According to HSE06 hybrid DFT, a (0 0 1) slab of Br₄Cl₂RuTl₂ (C2/m) (17.5 Å thin film) (remark: doubtful: this k-mesh is coarse for a metal) has an electron affinity of 5.37 eV.
At the DFT (PBEsol) level, a (1 0 0) slab of LiNaTe (Pnma) (11.4 Å thin film) shows an electron affinity of 3.74 eV.
At the BEEF-vdW level, neutral antisite Pb on the Cd sublattice in a sheet of CdPb₃SSe₃ (32 atoms/cell) (remark: doubtful) shows an electron affinity of 3.49 eV.
At the HISS level, a (11-20) slab of CdPb₂SnTe₄ (R3m) (4.5 Å thin film) shows an electron affinity of 3.70 eV.
According to HSEsol, a (0 1 0) slab of As₃B₂In₂Sb (Cm) (9.3 Å thin film) (remark: doubtful: this k-mesh is coarse for a metal) has an electron affinity of 4.20 eV.
According to optB88-vdW, a (1 1 0) slab of β-C₂CuRb (12.6 Å thin film) has an electron affinity of 2.61 eV.
According to r2SCAN meta-GGA, an isolated sheet of Br₆Mn₂Pb has an electron affinity of 3.69 eV.
At the r2SCAN meta-GGA level, a (1 1 0) slab of ordered Mg₀.₅Cd₀.₅Te (Pmn2₁) (11.9 Å thin film) shows an electron affinity of 3.52 eV.
At the DFT (PBEsol) level, a (10-10)-oriented film of baria (≈8 Å thick, Ba → Pb substitution at the outermost Ba sites) shows an electron affinity of 3.03 eV.
At the DFT (PBEsol) level, a (1 1 0) slab of Ba₃N₂OZn (P4/mmm) (5.7 Å thin film) shows an electron affinity of 1.44 eV.
According to HSE06 hybrid DFT, a (10-10) slab of GeInO₃ (P-31m) (4.6 Å thin film) has an electron affinity of 3.71 eV.
At the MS-B86bl level, a (0 1 0) slab of SeSnTe (Pnma) (6.0 Å thin film) shows an electron affinity of 4.39 eV.
According to HSE06 hybrid DFT, a (1 0 0) slab of Be₂P₄SiSn (I-4) (10.5 Å thin film) has an electron affinity of 4.93 eV.
At the HSE06 hybrid DFT level, a sheet of VTeSe4 shows an electron affinity of 4.85 eV.
At the r2SCAN meta-GGA level, a (0001) slab of nickel(II) stannate (R-3) (9.2 Å thin film) shows an electron affinity of 4.63 eV.
According to TM, an isolated sheet of As₂SSe₂ (R-3m) (3 monolayers) has an electron affinity of 4.46 eV.
At the HISS+SOC level, a (11-20) slab of La₂O₆U (P-3m1) (3.9 Å thin film) shows an electron affinity of 2.24 eV.
At the r2SCAN meta-GGA level, a (1 1 0) slab of rubidium silicofluoride (Fm-3m) (5.9 Å thin film) shows an electron affinity of 0.79 eV.
At the DFT-LDA level, a (0 0 1) slab of scheelite-type BiF₄Li (8.4 Å thin film) shows an electron affinity of 3.44 eV.
At the DFT-LDA level, a sheet of GaCl (C2/m) (1 layer) shows an electron affinity of 4.24 eV.
At the optPBE-vdW level, a (0 1 0) slab of Ag₂In₂S₅Zn (Cm) (6.0 Å thin film) shows an electron affinity of 5.07 eV.
According to r2SCAN meta-GGA, the (110) surface of FeAs4 (C2/m) (10.5 Å film) has an electron affinity of 4.91 eV.
According to HLE16, a (0 0 1) slab of Br₇Mn₂Rb₃ (I4/mmm) (13.6 Å thin film) (remark: not the ground state) has an electron affinity of 3.80 eV.
At the HSE12 level, a (0 1 0) slab of MoN₄Sc₃ (P2/c) (12.4 Å thin film) shows an electron affinity of 1.60 eV.
According to r2SCAN meta-GGA, the (110) surface of Pb4SnSeTe4 (I4mm) (9.5 Å film) has an electron affinity of 3.68 eV.
At the r2SCAN meta-GGA level, a (1 0 0) slab of indium orthoarsenate (I4₁/amd) (10.3 Å thin film) shows an electron affinity of 5.72 eV.
At the HSE06 hybrid DFT level, a (0 1 0) slab of O₇Sc₂V₂ (C2/m) (8.9 Å thin film) shows an electron affinity of 2.46 eV.
According to HISS, an isolated sheet of PbSe₂Sn (R3m) (1L nanosheet) (remark: doubtful) has an electron affinity of 5.06 eV.
At the vdW-DF-C09 level, a (1 0 1) slab of Br₂Cl₄K₂Mn (I4/mmm) (22.6 Å thin film) shows an electron affinity of 5.25 eV.
At the GAM level, a (11-20) slab of ordered Mg₀.₂₅Zn₀.₇₅Te (P3m1) (8.7 Å thin film) shows an electron affinity of 3.24 eV.
According to HISS, a P-for-S substitution (site 1 of 3) in a sheet of AlInS₃ (substituted fraction x = 1/24) (remark: doubtful) has an electron affinity of 5.06 eV.
At the r2SCAN meta-GGA level, the (001) surface of YAgSe2 (P-421m) (8.6 Å film) shows an electron affinity of 3.45 eV.